DFT results

r2SCAN gives α-Ga2O3 (R-3c) with Ge at 6.25% of the Ga positions and a dopant density of 2.6 × 10²¹ /cm³ (periodic array of neutral dopants, at the undoped r2SCAN lattice, no spin-orbit coupling) (remark: not checked against measurements) an Ω_cell × rms electron–dopant matrix element Mkk′ for k and k′ 0.86 Å⁻¹ apart at 1.91 eV from the band edge of 68 eV Å³.
HSE06 on r²SCAN geometries gives rutile GeO2 (P42/mnm) with Zr/(Zr+Ge) = 4.17% (1.5×10²¹ cm⁻³) (periodic array of neutral dopants, at the undoped r2SCAN lattice, no spin-orbit coupling) (remark: not checked against measurements) an Ω_cell × rms electron–dopant matrix element Mkk′ for k and k′ 0.73 Å⁻¹ apart at 1.54 eV from the band edge of 20 eV Å³.